According to r2SCAN ΔSCF on r2SCAN+rVV10 geometries, a C atom (in C7H19HfN2O; bonded to 3 H and N; 3.9 Å above the adsorbate-free surface's top heavy atom) of the adsorbed product of the step O-Hf(NEtMe)3* + MeOH → O-Hf(NEtMe)2(OMe)* + HNEtMe (earlier: Hf(NEtMe)4 binds at O-H and loses NEtMe as HNEtMe) on α-cristobalite SiO2(101) with 4.9 single silanols per nm² (coverage 0.61 per nm²) (remark: not checked against measurements; the product may have lower forms) has a core-level C 1s binding-energy shift (relative to C bonded to 3 H and N in gaseous Hf(NEtMe)4, a mean over 4 such atoms) of -0.21 eV, an initial-state part of the C 1s shift (relative to C bonded to 3 H and N in gaseous Hf(NEtMe)4, a mean over 4 such atoms) of 0.13 eV and a final-state (screening) part of the C 1s shift (relative to C bonded to 3 H and N in gaseous Hf(NEtMe)4, a mean over 4 such atoms) of -0.34 eV.